- AlN (aluminum nitride), complex of a native nitrogen interstitial and zirconium substituting for aluminum (N_i–Zr_Al), charge 0: r²SCAN (remark: such values missed their lab check, which had only other elements) initial-state chemical shift of the aluminum 2p binding energy for one atom 2.4 Å from the centre of the defect, referenced to the perfect lattice -0.13 eV, initial-state chemical shift of the aluminum 2p binding energy for one atom 2.5 Å from the centre of the defect, referenced to the perfect lattice -0.44 eV, initial-state chemical shift of the aluminum 2p binding energy for one atom 2.9 Å from the centre of the defect, referenced to the perfect lattice -0.03 eV, initial-state chemical shift of the aluminum 2p binding energy for one atom 3.0 Å from the centre of the defect, referenced to the perfect lattice -0.45 eV, initial-state chemical shift of the aluminum 2p binding energy for one atom 3.6 Å from the centre of the defect, referenced to the perfect lattice 0.03 eV, initial-state chemical shift of the aluminum 2p binding energy for one atom 3.8 Å from the centre of the defect, referenced to the perfect lattice 0.16 eV